LAK with a full core hole on r²SCAN geometries run on a-InGaZnO4 model prepared by cooling at 3 K/ps, O atom (neighbours Ga at 1.88 Å (which has 4 O), Ga at 1.94 Å (4 O), Zn at 2.18 Å (4 O), In at 2.31 Å (5 O); 2.68 Å from the defect) at an O vacancy (charge +2; the missing O was bonded to 1 In, 2 Ga and 1 Zn; nearest metals In at 2.2 Å, Zn at 2.4 Å, Ga at 2.5 Å, Ga at 2.8 Å and In at 3.1 Å), broadened by 1 eV, energy scale aligned to the experimental peak of ZnO (remark: not checked against measurements; a learned potential made the glass) finished: peak cross-section of the O K-edge absorption (1st of 3 peaks) = 1.18 Mb, peak cross-section of the O K-edge absorption (2nd of 3 peaks) = 0.73 Mb, peak cross-section of the O K-edge absorption (3rd of 3 peaks) = 0.39 Mb
r²SCAN+rVV10 run on amorphous SiO2 slab terminated with OH at an areal density of 4.1 nm⁻², etch step (*O)2SiF2 + CH3F(g) → (*O)SiF3 + *OCH3 (CH3F breaking the Si-O back bond; once the site has reacted with 1 HF), at the Si atom initially bonded to two F (1.57, 1.58 Å) and two O (1.60, 1.61 Å), 1.61 Å bond cleaved, 1.45 nm² surface cell (remark: not checked against measurements; one patch of a glass that a learned potential made; one site of one small amorphous model; the surface is metastable, as it has a lower form) finished: adsorption energy before reaction (negative if bound) = -0.42 eV, reaction energy (from the separated reactants to the product) = -0.49 eV, reaction energy (from the separated reactants to the product, at the best site found) = -0.65 eV